Calculated properties

RPBE predicts that an interstitial C atom at the 48.9° asymmetric Σ51 grain boundary (1 $\bar{4}$ 0)/($\bar{1}$0 $\bar{2}$ 7) of bcc Mo (site at rank 117 of 123 in descending stability according to a machine-learned interatomic potential, solute atoms per area 0.81 nm⁻²) (remark: not checked against measurements) has an energy of segregation from the most favorable bulk Mo site (negative for exothermic segregation) of -0.07 eV.